First-principles data

Mg$_{4}$Cu$_{2}$S$_{5}$O (C2/m, monoclinic) by SevenNet-0 (machine-learned potential) => bulk modulus B$_{0}$ 61 GPa
AlGaSSe2 (P43) by PET-OMat-S (machine-learned potential) => bulk modulus B$_{0}$ 27 GPa